First-principles data

Compound & Symmetry & Case & Theory & Formation enthalpy [eV per atom] & expt. \\
\hline
ErTl7 & P4/mmm & - & r2SCAN+rVV10 & -0.09 & - \\
CuKTe & #11 & non-spin-polarized & r2SCAN+rVV10 & -0.62 & - \\
Hg3ZnTe4 & P-43m & - & HSE06+D3 & -0.27 & - \\
Na$_{2}$GeSe$_{3}$ & #14 & - & HSE06 & -0.86 & - \\
In5Bi2Te & Cm & - & r2SCAN+rVV10 & -0.08 & - \\
orthorhombic CaHfO3 & Pnma & - & r2SCAN & -3.68 & formation enthalpy = -425.1 kcal/mol (298 K) \\
TaHf$_{15}$O$_{32}$ & #1 & - & r2SCAN0 & -3.81 & - \\
AuCs$_{2}$Br$_{5}$ & #123 & - & r2SCAN+rVV10 & -1.14 & - \\